Simulation summary

[DFT (r2SCAN)] Ca2 Pt6 Si3 in P-62m, No. 189: bulk modulus B_0 = 147 GPa
[r²SCAN+rVV10] C7H16NPSi in P21/m, No. 11: calculated E_g = 3.0 eV
[DFT (r2SCAN)] Au6 Zn1 in R-3m, No. 166: position of the reflectivity dip = 420 nm, minimum reflectance of the dip = 36 %
[DFT (r2SCAN)] Mg14ZrCu in Amm2: E_f = 0.0 eV atom⁻¹
[DFT (r2SCAN)] Al16 Co3 Sc4 in P4/mmm, No. 123: volume = 16 Å³/atom
[DFT (r2SCAN)] Ge1 La1 Ru1 Si2 in I4mm, No. 107: nearest-neighbour Ru–Si distance = 2.36 Å, nearest-neighbour Ru–Ge distance = 2.44 Å, nearest-neighbour La–Ge distance = 3.13 Å
[DFT (r2SCAN)] Au2 Cu3 Pt2 in C2/m, No. 12: E_f = -0.1 eV atom⁻¹
[r²SCAN + SOC] Cr1 In2 Mg1 Rh4 in P4/mmm, No. 123: MAE/V = 0.45 MJ/m³, magnetocrystalline anisotropy energy = 0.34 meV per magnetic atom